Computed values

Q: What does LAK on r2SCAN geometries give for an O atom (neighbours Zn at 1.90 Å (which has 4 O), Zn at 1.94 Å (4 O), In at 2.08 Å (4 O); 3.11 Å from the defect) at an O vacancy (charge +1; the missing O was bonded to 3 In; nearest metals In at 2.1 Å, In at 2.2 Å, In at 2.6 Å, In at 3.3 Å and Zn at 3.5 Å) in non-crystalline In–Ga–Zn oxide with [In]:[Ga]:[Zn] = 2:1:2 (remark: not checked against measurements; a learned potential made the glass; this form is never the stable one in HSE06)?
A: The Fermi contact coupling A_iso of ¹⁷O is -48.9 MHz, the smallest-magnitude principal value of the ¹⁷O hyperfine tensor is -39.4 MHz, the intermediate-magnitude principal value of the ¹⁷O hyperfine tensor is -39.6 MHz and the largest-magnitude ¹⁷O A-tensor principal component is -67.7 MHz.

Task: estimate the LAK on r2SCAN geometries result for an O atom (neighbours Ga at 1.90 Å (which has 4 O), Ga at 1.93 Å (3 O), Zn at 2.12 Å (5 O), In at 2.48 Å (6 O); 2.84 Å from the defect) at an O vacancy (charge +1; the missing O was bonded to 1 In and 2 Ga; nearest metals Ga at 1.7 Å, In at 2.1 Å, Ga at 2.6 Å, Ga at 2.6 Å and Ga at 3.4 Å) in amorphous In-Ga-Zn oxide (In:Ga:Zn = 2:3:1) (remark: not checked against measurements; a learned potential made the glass; this form is never the stable one in HSE06).
Answer: Fermi contact coupling A_iso of ¹⁷O -79.0 MHz, smallest-magnitude principal value of the ¹⁷O hyperfine tensor -65.0 MHz, intermediate-magnitude principal value of the ¹⁷O hyperfine tensor -65.0 MHz and largest-magnitude ¹⁷O A-tensor principal component -107 MHz

Task: estimate the LAK on r2SCAN geometries result for an O atom (neighbours Zn at 1.94 Å (which has 4 O), Zn at 1.97 Å (4 O), In at 2.19 Å (5 O), In at 2.32 Å (6 O); 2.53 Å from the defect) at an O vacancy holding two H (charge +1; as two H on metals; the missing O was bonded to 1 In, 1 Ga and 2 Zn; nearest metals In at 1.8 Å, Zn at 2.2 Å, Zn at 2.2 Å, Ga at 2.3 Å and Zn at 3.5 Å) in amorphous In-Ga-Zn oxide (In:Ga:Zn = 2:1:1) (remark: a learned potential made the glass; the structure isn't a minimum in HSE06; this form is never the stable one in HSE06).
Answer: Fermi contact coupling A_iso of ¹⁷O -34.6 MHz, smallest-magnitude principal value of the ¹⁷O hyperfine tensor -10.6 MHz, intermediate-magnitude principal value of the ¹⁷O hyperfine tensor -11.4 MHz and largest-magnitude ¹⁷O A-tensor principal component -81.7 MHz

Q: What does LAK on r2SCAN geometries give for an O atom (neighbours Ga at 1.82 Å (which has 4 O), Zn at 2.02 Å (4 O), In at 2.12 Å (5 O); 2.85 Å from the defect) at an O vacancy (charge +1; the missing O was bonded to 1 In, 1 Ga and 2 Zn; nearest metals Zn at 2.1 Å, Zn at 2.1 Å, In at 2.5 Å, Ga at 2.9 Å and Ga at 3.2 Å) in non-crystalline In–Ga–Zn oxide with [In]:[Ga]:[Zn] = 3:1:2 (remark: not checked against measurements; a learned potential made the glass; it may ionize in a larger cell; this form is never the stable one in HSE06)?
A: The Fermi contact coupling A_iso of ¹⁷O is -40.7 MHz, the smallest-magnitude principal value of the ¹⁷O hyperfine tensor is -36.0 MHz, the intermediate-magnitude principal value of the ¹⁷O hyperfine tensor is -36.1 MHz and the largest-magnitude ¹⁷O A-tensor principal component is -50.1 MHz.

Task: estimate the HSE06 on r2SCAN geometries result for an O atom (neighbours Ga at 1.87 Å (which has 3 O), Zn at 1.94 Å (5 O), Zn at 2.02 Å (4 O), Zn at 2.32 Å (4 O); 2.11 Å from the defect) at an O vacancy holding one H (charge 0; as H on metal; the missing O was bonded to 1 Ga and 2 Zn; nearest metals Zn at 1.4 Å, Zn at 2.0 Å, Ga at 2.6 Å, Ga at 3.2 Å and Zn at 3.5 Å) in amorphous Ga-Zn mixed oxide with a molar Ga-to-Zn ratio of 1:2 (remark: not checked against measurements; a learned potential made the glass; this form is never the stable one in HSE06).
Answer: Fermi contact coupling A_iso of ¹⁷O -24.9 MHz, smallest-magnitude principal value of the ¹⁷O hyperfine tensor -11.6 MHz, intermediate-magnitude principal value of the ¹⁷O hyperfine tensor -12.0 MHz and largest-magnitude ¹⁷O A-tensor principal component -51.1 MHz

Task: estimate the r2SCAN result for an O atom (neighbours Ga at 1.82 Å (which has 4 O), Ga at 1.86 Å (3 O), Zn at 1.97 Å (4 O); 3.42 Å from the defect) at an O vacancy holding one H (charge 0; as H on metal; the missing O was bonded to 2 Ga and 1 Zn; nearest metals Ga at 1.9 Å, Zn at 2.5 Å, Ga at 2.7 Å, Zn at 3.1 Å and Zn at 3.2 Å) in non-crystalline In–Ga–Zn oxide with [In]:[Ga]:[Zn] = 1:1:2 (remark: not checked against measurements; a learned potential made the glass; this form is never the stable one in HSE06).
Answer: Fermi contact coupling A_iso of ¹⁷O -69.7 MHz, smallest-magnitude principal value of the ¹⁷O hyperfine tensor -57.0 MHz, intermediate-magnitude principal value of the ¹⁷O hyperfine tensor -57.4 MHz and largest-magnitude ¹⁷O A-tensor principal component -94.8 MHz

Q: What does HSE06 on r2SCAN geometries give for an O atom (neighbours Zn at 2.03 Å (which has 4 O), In at 2.17 Å (5 O), In at 2.31 Å (4 O), In at 2.49 Å (5 O); 3.02 Å from the defect) at an O vacancy (charge +1; the missing O was bonded to 2 In and 1 Zn; nearest metals In at 2.0 Å, Zn at 2.1 Å, In at 2.3 Å, In at 3.1 Å and Zn at 3.8 Å) in amorphous In-Zn mixed oxide with a molar In-to-Zn ratio of 1:1 (remark: not checked against measurements; a learned potential made the glass; it may ionize in a larger cell; this form is never the stable one in HSE06)?
A: The Fermi contact coupling A_iso of ¹⁷O is -66.1 MHz, the smallest-magnitude principal value of the ¹⁷O hyperfine tensor is -54.7 MHz, the intermediate-magnitude principal value of the ¹⁷O hyperfine tensor is -54.9 MHz and the largest-magnitude ¹⁷O A-tensor principal component is -88.7 MHz.

Task: estimate the r2SCAN result for an O atom (neighbours Ga at 1.84 Å (which has 3 O), Ga at 1.84 Å (4 O), In at 2.27 Å (5 O); 2.92 Å from the defect) at an O vacancy (charge +1; the missing O was bonded to 1 In, 2 Ga and 1 Zn; nearest metals Ga at 2.0 Å, In at 2.4 Å, Ga at 2.5 Å, Ga at 2.8 Å and Zn at 2.9 Å) in amorphous InGaZnO4 (remark: not checked against measurements; a learned potential made the glass; it may ionize in a larger cell; this form is never the stable one in HSE06).
Answer: Fermi contact coupling A_iso of ¹⁷O -60.6 MHz, smallest-magnitude principal value of the ¹⁷O hyperfine tensor -50.3 MHz, intermediate-magnitude principal value of the ¹⁷O hyperfine tensor -51.0 MHz and largest-magnitude ¹⁷O A-tensor principal component -80.4 MHz

Q: What does HSE06 on r2SCAN geometries give for an O atom (neighbours Ga at 1.87 Å (which has 4 O), In at 2.10 Å (6 O), In at 2.11 Å (6 O); H at 2.11 Å; 2.11 Å from the defect) at interstitial H (charge 0; as H on metal; nearest metals Ga at 1.9 Å, Ga at 2.5 Å, In at 2.7 Å, Ga at 2.7 Å and In at 2.7 Å) in amorphous In-Ga mixed oxide with a molar In-to-Ga ratio of 1:1 (remark: a learned potential made the glass; this form is never the stable one in HSE06)?
A: The Fermi contact coupling A_iso of ¹⁷O is -35.0 MHz, the smallest-magnitude principal value of the ¹⁷O hyperfine tensor is -6.0 MHz, the intermediate-magnitude principal value of the ¹⁷O hyperfine tensor is -7.0 MHz and the largest-magnitude ¹⁷O A-tensor principal component is -93.0 MHz.

Q: What does HSE06 on r2SCAN geometries give for an O atom (neighbours Ga at 1.86 Å (which has 3 O), Zn at 2.01 Å (4 O), Zn at 2.04 Å (4 O), Zn at 2.05 Å (4 O); 2.9 Å from the defect) at an O vacancy (charge +1; the missing O was bonded to 2 Ga and 1 Zn; nearest metals Ga at 1.6 Å, Zn at 2.0 Å, Ga at 2.9 Å, Zn at 3.0 Å and Ga at 3.4 Å) in amorphous Ga-Zn mixed oxide with a molar Ga-to-Zn ratio of 1:5 (remark: not checked against measurements; a learned potential made the glass; this form is never the stable one in HSE06)?
A: The Fermi contact coupling A_iso of ¹⁷O is -54.1 MHz, the smallest-magnitude principal value of the ¹⁷O hyperfine tensor is -41.9 MHz, the intermediate-magnitude principal value of the ¹⁷O hyperfine tensor is -42.4 MHz and the largest-magnitude ¹⁷O A-tensor principal component is -78.0 MHz.

Q: What does HSE06 on r2SCAN geometries give for an O atom (neighbours Ga at 1.84 Å (which has 4 O), Ga at 1.86 Å (3 O), Zn at 2.02 Å (4 O); 3.1 Å from the defect) at an O vacancy (charge +1; the missing O was bonded to 2 Ga and 1 Zn; nearest metals Ga at 1.7 Å, Ga at 2.9 Å, Zn at 3.0 Å, Ga at 3.0 Å and Ga at 3.7 Å) in amorphous Ga-Zn mixed oxide with a molar Ga-to-Zn ratio of 1:1 (remark: not checked against measurements; a learned potential made the glass; this form is never the stable one in HSE06)?
A: The Fermi contact coupling A_iso of ¹⁷O is -74.0 MHz, the smallest-magnitude principal value of the ¹⁷O hyperfine tensor is -63.3 MHz, the intermediate-magnitude principal value of the ¹⁷O hyperfine tensor is -63.6 MHz and the largest-magnitude ¹⁷O A-tensor principal component is -95.2 MHz.

Task: estimate the LAK on r2SCAN geometries result for an O atom (neighbours In at 2.05 Å (which has 5 O), In at 2.07 Å (5 O), In at 2.23 Å (6 O); 2.62 Å from the defect) at an O vacancy (charge +1; the missing O was bonded to 3 In and 1 Zn; nearest metals Zn at 1.9 Å, In at 2.1 Å, In at 2.6 Å, In at 2.6 Å and In at 3.2 Å) in non-crystalline In–Ga–Zn oxide with [In]:[Ga]:[Zn] = 2:1:3 (remark: not checked against measurements; a learned potential made the glass; it may ionize in a larger cell; this form is never the stable one in HSE06).
Answer: Fermi contact coupling A_iso of ¹⁷O -25.8 MHz, smallest-magnitude principal value of the ¹⁷O hyperfine tensor -13.3 MHz, intermediate-magnitude principal value of the ¹⁷O hyperfine tensor -13.7 MHz and largest-magnitude ¹⁷O A-tensor principal component -50.3 MHz